Calculated properties

formula	symmetry	case	method	density of electronic states g(E) within roughly 0.2 eV on either side of the Fermi level [states/eV per atom]
tungsten tetraboride	P6<sub>3</sub>/mmc, #194	-	HSE	0.080
Ta<sub>2</sub>W<sub>3</sub>S<sub>10</sub>	Cm, #8	2D sheet, thickness 1 layer	r²SCAN	0.301